HSE predicts that the (100) surface of Cu$_{2}$CeSi$_{2}$ (I4/mmm, #139) (8.1 Å film) (remark: doubtful: it includes the strain energy of another functional's geometry) has a γ$_{surf}$ of 1.79 J m-2. r²SCAN+SOC gives the (0001) surface of BiF3 (P-3c1) (10.7 Å film) a γ$_{surf}$ of 0.34 J m-2. MEAM (force field) predicts that the (111) surface of nickel (10.0 Å film) has a γ$_{surf}$ of 1.60 J m-2. Experiment gives Ni (Fm-3m) a mean surface energy of 2.28 J/m² (solid-vapor surface). GGA-PBEsol predicts that the (110) surface of MgBa$_{8}$ (I4/mmm, #139) (10.1 Å film) has a γ$_{surf}$ of 0.39 J m-2. r²SCAN gives the (100) surface of Ni$_{3}$Fe$_{2}$Mn (C2/m, #12) (3.7 Å film) a γ$_{surf}$ of 2.29 J m-2. BEEF-vdW predicts that the (10$\bar{1}$0) surface of Sn$_{4}$InCu$_{2}$Au (P$\bar{3}$m1, #164) (11.3 Å film) (remark: doubtful: it includes the strain energy of another functional's geometry) has a γ$_{surf}$ of 0.53 J m-2. r²SCAN gives the (11$\bar{2}$0) surface of LaCa$_{4}$ (R$\bar{3}$m, #166) (3.8 Å film) a γ$_{surf}$ of 0.65 J m-2. r²SCAN gives a (100)-oriented Pb₃SSeTe surface (C2/m) (19.5 Å slab) a γ$_{surf}$ of 0.34 J m-2.